Calculations on one S atom on a free-standing h-BN monolayer with a single-hexagon pore (six atoms removed), each of the 6 pore-edge atoms saturated by one H (at the landing position) with r2SCAN+rVV10 yield a net spin moment of 0.00 μB.

Calculations on H substituting for one Si atom at a depth of 4.4 Å in Si-terminated tetragonal MoSi2(112) (H at the vacancy edge, cost of creating the vacancy included) with BEEF-vdW on rescaled rev-vdW-DF2 geometries (remark: the same calculation in rev-vdW-DF2 missed its lab check on pure metals) yield a substitution energy (H taken from gaseous ½ H2, Si returned to solid Si) of 2.63 eV.

Calculations on an O vacancy near the interface of amorphous La2O3 on amorphous SiO2 (1.6 Å into the amorphous SiO2 from interface 1) with TASK (remark: one site in one model; the defect moves or rebonds away from this site; the same calculation in HSE06 missed its lab check) yield a transition level above valence band of amorphous La2O3 (+2/0) of 2.40 eV.

Calculations on vacancy-mediated Rh diffusion in tetragonal NbAl3 [I4/mmm] (substituting for Al, as a complex with a vacant Al site) with RPBE on r2SCAN geometries (remark: the same calculation in r2SCAN missed its lab check) yield an activation energy of diffusion at a fixed vacancy concentration of 1.89 eV.

With r2SCAN molecular dynamics, we obtain for one impact of a neutral 25 eV Ar atom on hydroxylated α-Al2O3(0001) with bridging OH at 15.3 per nm² (perpendicular incidence, path 1.44 Å from H lying 0.8 Å above the top and 0.95 Å from O lying at the top itself, slab temperature 0 K, at the time of largest force on the projectile) (remark: the total energy wasn't well conserved; one trajectory, not a mean) a kinetic energy of the projectile of 15.10 eV.

Calculations on the EBCHDRu/H2 thermal ALD process for Ru on Ru(10-15) (doses: 10 Pa for 2 s then 100 Pa for 10 s, with 5 s purges, PhEt: ethylbenzene, chd: 1,3-cyclohexadiene) with a mean-field microkinetic model on RPBE//rev-vdW-DF2 (worse than guessing on published processes) (remark: this model missed its lab check; every site acts as a step edge in the model; the precursor already loosens a ligand as it lands; the model has no sink for the precursor's carbon, so any that stays limits growth; unlimited, CVD-like growth from an endless supply of gas, with solid C favoured) yield a net Ru growth per cycle (300 °C) of 9.7 atoms/nm².

Calculations on a bilayer of GaSe-type Ga2SSe (S-Ga-Ga-Se from the bottom) on PtSe2 in AbC BccB stacking (stacking listed bottom to top, anions in uppercase, layers strained to a common in-plane lattice constant) with DFT-LDA (remark: not checked against measurements) yield an energy relative to AbC AbbA stacking of 12.00 meV per unit cell, an interlayer spacing between the facing atomic planes of 3.007 Å, an electrostatic potential step (vacuum above minus below) of 283.8 mV, an interlayer shear mode of rigid layers of 13.9 cm-1 and an interlayer breathing mode of rigid layers of 27.5 cm-1.

With PBEsol (partly with r2SCAN force constants) + T-matrix and Boltzmann transport, we obtain for a Mn_Zn center in wurtzite ZnO [P63mc] (orientation-averaged, defect charge +1, spin moment 4 μ_B, neglecting scattering by free electrons and holes) (remark: the same calculation in r2SCAN missed its lab check on dopants that give free carriers; the defect's scattering is probably a little low; leaves out scattering by the defect's spin or reorientation; from a small supercell, whose images affect the defect strongly; sensitive to a small gap between the defect's levels) a lattice thermal conductivity at 300 K (1e17 defects/cm³) of 46.4 W/(m K), a lattice thermal conductivity at 300 K (1e18 defects/cm³) of 46.2 W/(m K), a lattice thermal conductivity at 300 K (1e19 defects/cm³) of 44.5 W/(m K), a lattice thermal conductivity at 300 K (1e20 defects/cm³) of 35.0 W/(m K) and a lattice thermal conductivity at 300 K (1e21 defects/cm³) of 16.5 W/(m K).